Calculated properties

ωB97X-D3(BJ) predicts that the product complex (PC) for the ligand exchange InF3(g) + GeH4(g) → InHF2(g) + GeH3F(g) (singlet) has a Ge-F internuclear distance for the bond formed in going from reactants to products of 1.82 Å and a Mayer bond order of the Ge–F bond formed in the reaction of 0.68.